When the etch step (*Si)(*SiH)2Si• + HCl(g) → (*Si)(*SiH)2SiCl + H(g) (the dangling bond taking Cl from HCl) on Si(110), with one H on each top Si atom (1.25 nm² cell) is calculated with r2SCAN+rVV10 (remark: its k-points omit Γ, so the gap may be too wide), the highest occupied level of the slab (before the step, relative to vacuum) is -5.07 eV, the lowest unoccupied level of the slab (before the step, relative to vacuum) is -3.86 eV, the highest occupied level of the slab (after the step, with any gaseous product gone, relative to vacuum) is -5.47 eV and the lowest unoccupied level of the slab (after the step, with any gaseous product gone, relative to vacuum) is -3.39 eV.

When the etch step H(g) → H (on the site's neighbour Ge), with the surface's Ge-Ge parted (the first reaction of H• near the Ge-Ge back bond of (*Ge)2GeH2; once the site has reacted with 1 H2) on Ge(100)-(2×1), with one H on each dimer atom (1.28 nm² cell) is calculated with r2SCAN+rVV10 (remark: its k-points omit Γ, so the gap may be too wide), the highest occupied level of the slab (before the step, relative to vacuum) is -4.93 eV and the lowest unoccupied level of the slab (before the step, relative to vacuum) is -3.45 eV.

When the reaction N-H* + PO(OMe)3 → N-PO(OMe)2* + MeOH (first ligand exchange) on β-Si3N4(0001) with 6.0 NH2 and 6.0 NH per nm² (1.50 nm² cell) is calculated with r2SCAN+rVV10, the highest occupied level of the slab (before the step, relative to vacuum) is -4.24 eV, the lowest unoccupied level of the slab (before the step, relative to vacuum) is -0.54 eV and the change in the cell's outward dipole (at the transition state, from the surface before the step) is -0.25 e Å.

When the etch step (*O)SnF3 + HF(g) → *OH + SnF4(g) (HF breaking the last Sn-O back bond; once the site has reacted with 2 HF; Sn in place of the reacting Si atom; the site also has a dative bond to *OH) on low-cristobalite SiO2(101) carrying 4.9 single silanol (≡Si–OH) sites per nm² (computational cell spanning 1.63 nm² in the surface plane) is calculated with r2SCAN+rVV10, the highest occupied level of the slab (before the step, relative to vacuum) is -8.69 eV, the lowest unoccupied level of the slab (before the step, relative to vacuum) is -3.07 eV, the highest occupied level of the slab (after the step, with any gaseous product gone, relative to vacuum) is -7.98 eV and the lowest unoccupied level of the slab (after the step, with any gaseous product gone, relative to vacuum) is -1.48 eV.